First-principles data

a single Ir adatom at an A step (with a square microfacet), with Ni in every second site of its edge, of Ir(111) / transition-state theory on r2SCAN+rVV10 with PBEsol's prefactor (remark: this method missed its lab check on barriers; the adatom is metastable, as it's lower once it enters or rearranges the surface; the slab's magnetism may be an artefact; the added element's arrangement is assumed; the prefactor is assumed, and may be tenfold off; only a scale, as the barrier is under 3 kT) / step-down rate per path via exchange with a step-edge atom at 25 °C 9.1e+11 s⁻¹ / step-down rate per path via exchange with a step-edge atom at 100 °C 1.2e+12 s⁻¹ / step-down rate per path via exchange with a step-edge atom at 250 °C 1.5e+12 s⁻¹ / step-down rate per path via exchange with a step-edge atom at 400 °C 1.8e+12 s⁻¹
one adsorbed Cu atom at a B-type step (triangular microfacet) of Cu(111) with an alternating Cu–Zn step edge / transition-state theory on PBEsol with r2SCAN+rVV10's prefactor (remark: the same calculation in r2SCAN+rVV10 missed its lab check on barriers; the added element's arrangement is assumed; the prefactor is assumed, and may be tenfold off; only a scale, as the barrier is under 3 kT) / step-down rate per path via exchange with a step-edge atom at 400 °C 1.9e+11 s⁻¹